At the Boltzmann equation in PET-MAD, on a structure that the potential relaxed and DFT didn't level, CsAlSn₄Ge (space group I4̄m2) (temperature: 300) shows an average phonon broadening relative to mode frequency at 300 K from the BTE with a machine-learning force field of 1.79 %, a κC/(κP + κC) at 300 K (phonon BTE, ML potential) of 2.34 %, a fractional four-phonon scattering rate Γ4/Γ_tot of heat-carrying phonons at 300 K from the Boltzmann transport equation (BTE) using an ML interatomic potential of 28.7 % and a thermal-conductivity-weighted median phonon mean free path at 300 K from the BTE with a machine-learning interatomic potential of 44.0 nm.

According to r2SCAN+rVV10, the (311) face of Sb₅Se₈ (space group F4̄3m) has a surface energy γ of 0.20 J/m2.

According to r2SCAN+U, CuMg₅O₆ (space group C2) has a mass density of 4.16 g cm⁻³ and a ΔE vs. competing phases of 17 meV/atom.

At the r²SCAN level, Hf₃TaNi₂ (space group Fd3̄m) shows a r2SCAN full-QHA average linear CTE at 300 K of 7.8 ppm/°C, a fraction of the positive contribution to thermal expansion canceled by modes with negative Grüneisen parameters at 300 K (r2SCAN) of 0.00 % and a thermal mismatch stress per kelvin on silicon (r2SCAN thermal expansion) of 1.09 MPa/K.

According to r²SCAN, Ta3Mo4Sb (space group R3) has an E_f of -0.03 eV per atom.

Measurements on Hf2InC (P63/mmc) find a density of 11.57 g/cm³ (theoretical density from lattice parameters). At the r²SCAN level, Hf₂InC (space group R3̄m) shows a mass density of 11.43 g cm⁻³, a ΔE vs. competing phases of 27 meV/atom, a cohesion energy of 6.48 eV per atom and a N(EF) of 0.23 per eV per atom.

At the r2SCAN+rVV10 level, Nb₇O₁₂F₉ (space group R3) shows a volume of 15.2 Å³ per atom.

When NaAgF4 (I4/mcm) is measured, the density is 4.23 g/cm³ (KBrF4 type, powder, X-ray density). At the r²SCAN level, NaAgF4 (space group I4/mcm) shows a mass density of 4.35 g cm⁻³, a ΔE vs. competing phases of -87 meV/atom and a cohesion energy of 3.13 eV per atom.

According to r²SCAN, ReOs₃B₄ (space group P6̄m2) has a volume of 10.4 Å³ per atom.

According to isotropic Eliashberg theory in r2SCAN, Ti₃ZnO (space group Cmcm) has a superconducting transition temperature from isotropic Eliashberg theory of 0.6 K.

According to r2SCAN+rVV10, TlCuHfSe3 (space group Cmcm) has a volume of 23.2 Å³ per atom.

According to r²SCAN, MgZrO₃ (space group R3c) has an E_f of -3.39 eV per atom.